Computed values

hexagonal TiRuGe (P-62m, #189) by r²SCAN+rVV10 → DOS within ~0.2 eV of E_F 0.558 states/eV per atom
cubic Mg6TiO8 (Fm-3m, #225), +1.5% uniaxial strain along [001], other dimensions held by SevenNet-0 (machine-learned potential) → lowest zone-center optical phonon frequency (negative if imaginary) 149.7 cm^-1